Computed values

With PBEsol, we obtain for Mn2V3GaS8 [R-3m] (remark: not the ground state) a formation energy from the elements of -0.74 eV per atom. Calculations on Ta2Co2AlAs [Fdd2, No. 43] with r2SCAN yield a theoretical band gap Eg of 1.03 eV. With TM, we obtain for VCo3 [Pm-3m, No. 221] (+1.6% biaxial strain in the (001) plane) a N(E) within ~0.2 eV of EF of 0.744 states/eV per atom, an average vF of 2.823 10⁵ m/s, a strain energy of 7.790 meV atom⁻¹ and a mean in-plane stress σ∥ (positive = tensile) of 6.901 GPa. With rigid-ion Morse (force field), we obtain for ilmenite-type ZnSnO3 [R-3] (+1% uniaxial strain along [0001]) a strain energy of 0.698 meV atom⁻¹ and a uniaxial stress σ (positive in tension) of 1.988 GPa. Calculations on SnGeTe3 [P-31m, No. 162] with rev-vdW-DF2 yield a mean atomic volume of 31.6 Å³/atom. With PET-OMat-S (machine-learned potential), we obtain for Co2Pt5Ir3Si5 [R3m, No. 160] a C11 of 149.4 GPa, a C12 of 131.7 GPa, a C13 of 146.7 GPa, a C33 of 202.2 GPa and a C44 of -1.01 GPa. Calculations on Sn3Si [Imm2, No. 44] (at 0.5 GPa) with r2SCAN yield a maximum distance from Sn to its first-shell neighbors of 2.846 Å and a (V − V0)/V0 of -0.958 %. As measured, Nb2GaC (P63/mmc) has a density of 7.73 g/cm³ (theoretical density from lattice parameters). Calculations on Nb2GaC [R3m, No. 160] with r2SCAN yield an a-axis length of 3.114 Å, a unit-cell edge length c of 20.58 Å, a volumetric mass density of 7.712 g/cc and an avg. NN distance rNN of 2.343 Å.